Calculated properties

| Formula | System | Functional | Remark | Result |
|---|---|---|---|---|
| hydroxylated monoclinic HfO2(-111) slab carrying 2.3 bridging and 2.3 terminal OH groups per square nanometer | band of the rock of CH2 bonded to C and Ga (3 modes per cell) at the reacting site after the step O-H* + GaEt3 → O-GaEt2* + C2H6, in-plane cell area of 1.3 nm² | DFT-PBEsol | not checked against measurements; the product may have lower forms | IR intensity per cell with the field normal to the surface 140 km/mol |
| clean GaAs(110) slab | band of the antisymmetric deformation of CH3 bonded to N (3 modes per cell) at the reacting site after the step SiMe3(NMe2) → SiMe3* + NMe2*, in-plane cell area of 1.4 nm² | r²SCAN+rVV10 | not checked against measurements; the product may have lower forms | IR intensity per cell with the field normal to the surface 2.4 km/mol |
| β-Si3N4(0001) with 6.0 NH2 and 6.0 NH per nm² | band of the rock of NH2 bonded to Si (one mode per cell) at the reacting site after the step N-HfCl2(NH2)* + NH3 → N-HfCl(NH2)2* + HCl (earlier: HfCl4 binds at N-H and loses Cl as HCl, then NH3 replaces the grafted group's Cl with NH2, releasing HCl), 1.5 nm² cell | DFT-PBEsol | not checked against measurements; the product may have lower forms; less sure, as it couples to atoms that were held; rough, from few k-points | IR intensity per cell summed over both in-plane directions 66 km/mol |
| otherwise H-terminated Si(110) | band of the Si-H stretch of SiH bonded to three Si (2 modes per cell) beside the reacting site before the step SiH2Cl2(g) → SiH2Cl* + Cl* (at two bonded surface atoms (bare Si and bare Si)), in-plane cell area of 1.3 nm² | DFT-PBEsol | not checked against measurements; rough, from few k-points | IR intensity per cell summed over both in-plane directions 150 km/mol |
| OH/H-terminated AlN(10-10) (one OH on each surface Al, one H on each surface N) | band of the O-H stretch of weakly hydrogen-bonded OH bonded to Al (one mode per cell) at the reacting site after the step O-H* + MoO2Cl2 → O-MoO2Cl* + HCl, in-plane cell area of 0.9 nm² | rev-vdW-DF2 | not checked against measurements; the product may have lower forms | IR intensity per cell with the field normal to the surface 16 km/mol |
| α-cristobalite SiO2(101) with 4.9 single silanols per nm² | band of the skeletal bend at C bonded to three C and Hf (3 modes per cell) at the reacting site after the step O-H* + Hf(MeCp)2Me(OMe) → O-Hf(MeCp)2(OMe)* + CH4, 1.6 nm² cell | DFT-PBEsol | not checked against measurements; another conformer than in r2SCAN+rVV10; the product may have lower forms | IR intensity per cell with the field normal to the surface 0.5 km/mol |
| bare ruthenium (0001) substrate | band of the rock of CH3 bonded to Al and Ru (the higher in wavenumber of 2 such; one mode per cell) at the reacting site after the step AlMe3 → AlMe2* + Me*, in-plane cell area of 1.0 nm² | r²SCAN+rVV10 | not checked against measurements; the product may have lower forms | IR intensity per cell with the field normal to the surface 0.0 km/mol |
| amorphous InGaZnO4 with a surface OH density of 6.9 nm⁻² | band of the bend of OH bonded to Ga and In (the lower in wavenumber of 2 such; one mode per cell) at the reacting site after the step O-GaMe2* + H2O → O-GaMe(OH)* + CH4 (earlier: GaMe3 binds at O-H and loses Me as CH4), in-plane cell area of 1.2 nm² | DFT-PBEsol | not checked against measurements; one small patch, and a learned potential made the glass; the product may have lower forms; rough, from few k-points | IR intensity per cell summed over both in-plane directions 41 km/mol |
| hydroxylated α-Al2O3(0001), with 15.3 bridging OH per nm² | band of the bend of OH bonded to two Al and Ru (the 2nd highest in wavenumber of 3 such; one mode per cell) at the reacting site after the step O-H* + Ru(EtCp)2 → O-Ru(EtCp)* + EtCpH, 1.4 nm² cell | DFT-PBEsol | not checked against measurements; the product may have lower forms | IR intensity per cell with the field normal to the surface 25 km/mol |
| bare molybdenum (110) substrate | band of the twist of NH2 bonded to two Mo (one mode per cell) at the reacting site after the step NH3 → NH2* + H* (NH3 dissociates at a bond to H), in-plane cell area of 1.1 nm² | DFT-PBEsol | not checked against measurements; the product may have lower forms | IR intensity per cell with the field normal to the surface 0.0 km/mol |
| bare rhodium (111) substrate | band of the Rh-F stretch of F bonded to Mo and Rh (mixed with the skeletal bend at Mo bonded to five F and three Rh; 2 modes per cell) at the reacting site after the step MoF6 → MoF5* + F*, in-plane cell area of 1.0 nm² | rev-vdW-DF2 | not checked against measurements; the product may have lower forms | IR intensity per cell with the field normal to the surface 8.1 km/mol |